First-principles data

## RuSi (Pm-3m), interstitial O
r2SCAN meta-GGA results
relaxation volume (216-site supercell): 11.9 Å³
distance from the defect atom to the nearest Si atom: 1.71 Å
Bader charge of the O defect atom: -1.66 e

## MgO (Fm-3m), Hf on Mg's site, in its lowest form at each charge
HSE06 hybrid DFT results
remark: not checked against measurements
relaxation volume (charge +1, Fermi level at the valence band top): 8.5 Å³
relaxation volume (charge +1, Fermi level at the conduction band bottom): 18.9 Å³